r²SCAN predicts that a (111)-oriented surface of actinium cobalt silicide (AcCoSi) [#198] (NM calculation) has a surface energy γ of 1.33 J m⁻².
r²SCAN predicts that the (101) surface of ZrAs2O7 [P-1] has a surface energy γ of 0.56 J m⁻².
r²SCAN gives a (001)-oriented surface of rhodium iridium phosphide (RhIrP) [#129] a surface energy γ of 2.00 J m⁻².
r²SCAN+rVV10 predicts that the (100) surface of MgAl2Te3Se [Aem2] has a surface energy γ of 0.54 J m⁻².
r²SCAN gives the (110) surface of GeRuO4 [Cmmm] (remark: may be polar) a surface energy γ of 1.63 J m⁻².
r²SCAN+rVV10 gives the (310) surface of Ba4As2Te [I-42d] a surface energy γ of 0.70 J m⁻².
r²SCAN+rVV10 gives the (010) surface of YGaS3 [Ama2] a surface energy γ of 0.09 J m⁻².
r²SCAN predicts that the (210) surface of D03 Ta3W [Fm-3m] has a surface energy γ of 3.03 J m⁻².